Simulation summary

Formula & Case & Functional & Remark & Result \\
\hline
reaction Cu(acac)2* → Cu(CH3C(O)CHC(CH2)O)(acac)* + H* on Al-terminated θ-CuAl2(001) & acac: acetylacetonate & optB88-vdW//rev-vdW-DF2 & this method puts whole depositions too far uphill; a bond is so stretched that an adsorbate may be little more than its pieces; the surface itself rearranges & reaction energy (each species adsorbed separately) -0.89 eV \\
vitreous Si$_{2}$N$_{2}$O & reaction Si-N + HBr → Si-Br + H-N of one molecule with one Si-N bond, one representative bond, length 1.78 Å, reacting Si center with 1 O and 3 N neighbors, departing N with 3 Si at 123° and 123° relative to the bond & r2SCAN on r2SCAN+rVV10 geometries & the same calculation in r2SCAN+rVV10 missed its lab check on reaction energies; a learned potential made the glass; the molecule splits at another bond first; the attacked bond doesn't fully break & reaction energy (from the free gas and the empty glass, negative if favourable) 2.32 eV \\
clean (110) surface of molybdenum & reaction EtI → I* + C2H5* (EtI = iodoethane), 1.12 nm² supercell & RPBE//r2SCAN+rVV10 & not checked against measurements & reaction energy (from the separated reactants to the adsorbed products) -2.08 eV \\
NH$_{2}$/NH-terminated amorphous Si$_{3}$N$_{4}$ (4.3 NH$_{2}$/nm², 4.3 NH/nm²) & reaction N-H* + Si2H6 → N-SiH2(SiH3)* + H2, 1.16 nm² supercell & ωB97M-V//r2SCAN+rVV10 & not checked against measurements; its edge-sharing tetrahedra may be unusually reactive; one patch of a glass that a learned potential made; the slab has a lower form & reaction energy (from the separated reactants to the adsorbed products) -0.75 eV; reaction energy (from the separated reactants to the separated products) -0.67 eV; desorption energy of the gaseous product 0.07 eV \\
decomposition of surface-bound CH$_{3}$CH to surface-bound CH$_{2}$CH and hydrogen adatom on Ru(10$\bar{1}$1) & - & optB88-vdW//rev-vdW-DF2 & not checked against measurements & reaction energy (each species adsorbed separately) -0.19 eV \\
reaction Ti(CH3CH(CH3)O)4* → Ti(CH3CH(CH3)O)3* + CH3CH(CH3)O* on Si-terminated C54-TiSi2(111) & - & r2SCAN+rVV10//rev-vdW-DF2 & this method puts whole depositions too far uphill & reaction energy (each species adsorbed separately) -0.09 eV \\
the reaction CH3CHC(O)CHCCC* + O* → CH2CHC(O)CHCCC* + OH* on Ir(211) & - & rev-vdW-DF2 & not checked against measurements & reaction energy (each species adsorbed separately) -0.22 eV \\
the reaction CH3CHCO* → CH2CHCO* + H* on Co(0001) & - & r2SCAN+rVV10//rev-vdW-DF2 & not checked against measurements & reaction energy (each species adsorbed separately) -0.49 eV \\
amorphous TiO2 with 4.1 OH per nm² & reaction O-H* + Ru(EtCp)(dmpd) → O-Ru(EtCp)* + Hdmpd (Ru(EtCp)(dmpd) = (2,4-dimethylpentadienyl)(ethylcyclopentadienyl)ruthenium), 1.46 nm² cell & optB88-vdW//r2SCAN+rVV10 & not checked against measurements; one patch of a glass that a learned potential made & reaction energy (from the separated reactants to the adsorbed products) -1.62 eV; reaction energy (from the separated reactants to the separated products) 0.30 eV; desorption energy of the gaseous product 1.92 eV \\
amorphous SiO$_{2}$ surface bearing 4.1 OH groups per nm² & reaction Ru(tmm)(CO)3 → Ru(tmm)(CO)2* + CO (Ru(tmm)(CO)3 = tricarbonyl(trimethylenemethane)ruthenium) at a full inhibitor layer of 1,3-dimethylimidazol-2-ylidene (bound by IMe + H* → C5H9N2*; 0.7 per nm²), 1.45 nm² supercell & HSE06-D3(BJ)//r2SCAN+rVV10 & not checked against measurements; one patch of a glass that a learned potential made; the slab has a lower form & reaction energy (from the separated reactants to the adsorbed products) 0.25 eV; reaction energy (from the separated reactants to the separated products) 0.48 eV \\
amorphous Al2O3 with 7.2 OH per nm² & reaction [C8H17S]* + MoCl5 → Cl* + [C8H17S]MoCl4 at a full inhibitor layer of 1-octanethiol (bound by OctSH + OH* → C8H17S* + H2O; 4.5 per nm²), less one molecule per cell,, 1.11 nm² cell & HSE06-D3(BJ)//r2SCAN+rVV10 & not checked against measurements; in the adsorbed product the ligand only bridges to the surface; one patch of a glass that a learned potential made; the slab has a lower form & reaction energy (from the separated reactants to the adsorbed products) -1.79 eV \\
the reaction CH3CH(CH3)NCHCH3* → CH3CH(CH3)NCCH3* + H* on Si-terminated CoSi2(111) & - & rev-vdW-DF2 & not checked against measurements & reaction energy (each species adsorbed separately) -0.40 eV \\